Calculated properties

PBE predicts that yttria (Y₂O₃) in P6/mmm (initial symmetry P6̄2m) has a density of 4.004 g/cm³, a mean distance to the nearest neighbour of 2.298 Å, a lattice constant a of 5.952 Å, a lattice constant c of 3.053 Å and a shortest distance from Y to another atom of 2.298 Å. Experiment gives Y2O3 (bcc, Ia-3) a density of 5.03 g/cm³.